Calculated properties

crystal; space group; case; method; remark; result
LaPtPb2Si; I4mm; +1.2% uniaxial strain along [110]; LAK; -; density of states within about 0.2 eV of the Fermi energy 0.268 states/eV per atom
ScHfAl4; F-43m; -; HSE06; -; density of states within about 0.2 eV of the Fermi energy 0.265 states/eV per atom
CdNi4Ga3; No. 166; -; vdW-DF-cx; -; density of states within about 0.2 eV of the Fermi energy 0.439 states/eV per atom
Au2SnBi; No. 166; -; r2SCAN; -; "density of states within about 0.2 eV of the Fermi energy 0.413 states/eV per atom; ⟨v_F⟩ 10.79 10⁵ m/s; E − E(Cm) 31.59 meV per atom"
L12 Pt3Ga; -; +6.75% shear strain between [110] and [001]; mBEEF; -; "density of states within about 0.2 eV of the Fermi energy 0.546 states/eV per atom; ⟨v_F⟩ 3.769 10⁵ m/s; energy difference ΔE with respect to the unstrained lattice 25.70 meV per atom; shearing stress 8.327 GPa"
Cd2AlO4; I4/mmm; -; PBEsol; -; density of states within about 0.2 eV of the Fermi energy 0.924 states/eV per atom
Hf2Si; No. 140; -1.5% uniaxial strain along [100]; OFR2; -; "density of states within about 0.2 eV of the Fermi energy 0.400 states/eV per atom; energy difference ΔE with respect to the unstrained lattice 3.130 meV per atom; uniaxial stress (+ tensile, − compressive) -3.525 GPa"
fluorite-type PtSn2; No. 225; -1.5% biaxial strain in the (111) plane; HSE06; -; "density of states within about 0.2 eV of the Fermi energy 0.276 states/eV per atom; ⟨v_F⟩ 10.18 10⁵ m/s; energy difference ΔE with respect to the unstrained lattice 4.450 meV per atom; mean in-plane stress (negative in compression) -2.032 GPa"
Co4Fe3Pd; No. 187; -; rSCAN; -; "density of states within about 0.2 eV of the Fermi energy 1.092 states/eV per atom; degree of spin polarisation around E_F -76.96 %; highest spin magnetic moment among all atomic sites 2.872 Bohr magnetons"
Ba2Ti2O5; No. 47; -; PBEsol; -; "density of states within about 0.2 eV of the Fermi energy 0.371 states/eV per atom; highest spin magnetic moment among all atomic sites 0.230 Bohr magnetons"
Fe5Ir4; No. 139; +3.6% shear strain between [110] and [001]; r2SCAN; not the ground state; "density of states within about 0.2 eV of the Fermi energy 0.908 states/eV per atom; degree of spin polarisation around E_F -4.87 %; highest spin magnetic moment among all atomic sites 2.834 Bohr magnetons"
YFe2Ge2; I4/mmm; -; r²SCAN+SOC; -; "density of states within about 0.2 eV of the Fermi energy 0.344 states/eV per atom; highest spin magnetic moment among all atomic sites 2.755 Bohr magnetons; maximum magnitude of the site-projected orbital moment 0.062 Bohr magnetons"
GaBi; No. 87; at 2 GPa; r2SCAN; doubtful; density of states within about 0.2 eV of the Fermi energy 0.451 states/eV per atom
epsilon-TaN; No. 189; +1.2% shear strain between [1-100] and [11-20]; mBEEF; -; density of states within about 0.2 eV of the Fermi energy 0.095 states/eV per atom
Y4PdPtAl2; No. 25; -; PBEsol; -; density of states within about 0.2 eV of the Fermi energy 0.980 states/eV per atom
Y2OsPt3Si4; No. 115; +1.2% biaxial strain in the (001) plane; HSE06; -; "density of states within about 0.2 eV of the Fermi energy 0.238 states/eV per atom; energy difference ΔE with respect to the unstrained lattice 4.368 meV per atom; mean in-plane stress (negative in compression) 3.390 GPa"